First-principles data

[TM] 2H-YCuO2 (No. 194), +1.2% shear strain between [11-20] and [1-100]: strain energy = 0.421 meV per atom, shear stress = 0.710 GPa
[GGA-PBEsol] Sr2CdSb2 (No. 36), +1% uniaxial strain along [001], other dimensions held: strain energy = 0.341 meV per atom, stress along the uniaxial loading direction (positive for tension) = 0.336 GPa
[PBEsol+D3] RbPbTlBr6 (P312), +0.75% biaxial strain in the (11-20) plane (remark: doubtful: it relaxed to a cell whose proportions differ from the given one's by over 8%): strain energy = 0.034 meV per atom, average in-plane stress (tensile positive) = 0.023 GPa
[GGA-PBEsol] BaCu2GeSe4 (No. 23), +1.5% biaxial strain in the (001) plane, other dimensions held: strain energy = 3.033 meV per atom, average in-plane stress (tensile positive) = 1.263 GPa
[PBEsol+D3(BJ)] Cs2SrF4 (I4/mmm), +0.5% biaxial strain in the (001) plane: strain energy = 0.338 meV per atom, average in-plane stress (tensile positive) = 0.486 GPa
[GGA-PBEsol] BeHgZnS3 (No. 44), -1.5% biaxial strain in the (100) plane: strain energy = 3.791 meV per atom, average in-plane stress (tensile positive) = -2.115 GPa
[PET-OMAD-S (machine-learned potential)] marcasite-type RuN2, +4.5% uniaxial strain along [001], other dimensions held: strain energy = 20.44 meV per atom, stress along the uniaxial loading direction (positive for tension) = 15.45 GPa
[MACE-MPA-0 (machine-learned potential)] PdAgO2 (No. 47), +1% biaxial strain in the (001) plane: strain energy = 1.228 meV per atom, average in-plane stress (tensile positive) = 1.421 GPa
[r²SCAN] LaCoH6 (No. 166), -1.5% biaxial strain in the (0001) plane: strain energy = 2.155 meV per atom, average in-plane stress (tensile positive) = -2.796 GPa
[SevenNet-0 (machine-learned potential)] RhCu2Ga (No. 123), +3% uniaxial strain along [110], other dimensions held: strain energy = 7.159 meV per atom, stress along the uniaxial loading direction (positive for tension) = 5.529 GPa
[rVV10] HfSnS2Te2 (No. 156), +3% uniaxial strain along [11-20] (remark: doubtful: two programs disagree under rVV10): strain energy = 3.658 meV per atom
[r²SCAN] ordered In0.5Al2.5N2As (No. 146), +2.4% biaxial strain in the (0001) plane: strain energy = 14.54 meV per atom, average in-plane stress (tensile positive) = 5.952 GPa